Simulation summary

When amorphous Zn₂₃.₄Hf₁₀Zr₄.₆In₃.₈O₅₈.₂ is calculated with r2SCAN+rVV10 (remark: a learned potential made the glass), the minimum thermal conductivity κ_min at room temperature from the Cahill model is 0.89 W/(m·K), the Cahill-Pohl lower limit to the thermal conductivity at high T is 0.99 W/(m·K), the longitudinal acoustic (LA) sound velocity vLA is 4.83 km s⁻¹ and the transverse sound speed cT is 2.41 km s⁻¹.
When amorphous La₁₆.₇Nb₁₆.₇O₆₆.₇ is calculated with r2SCAN+rVV10 (remark: a learned potential made the glass), the minimum thermal conductivity κ_min at room temperature from the Cahill model is 0.76 W/(m·K), the Cahill-Pohl lower limit to the thermal conductivity at high T is 0.82 W/(m·K), the longitudinal acoustic (LA) sound velocity vLA is 4.43 km s⁻¹ and the transverse sound speed cT is 2.24 km s⁻¹.